Within DFT-HSE06, Fe on Ga's site next to interstitial Li in wurtzite GaN [P63mc] (charge 0, spin 2, about Cs symmetry, nucleus: Ga with 4 N at 1.92 to 2.00 Å and 1 Li at 2.36 Å, 3.39 Å from the atom with the most spin, mean of 2 alike) (remark: the isotropic part lacks core polarization) is found to have a principal ⁶⁹Ga hyperfine value (smallest in size) of 4.54 MHz, a principal ⁶⁹Ga hyperfine value (middle in size) of 5.28 MHz and a principal ⁶⁹Ga hyperfine value (largest in size) of 6.54 MHz.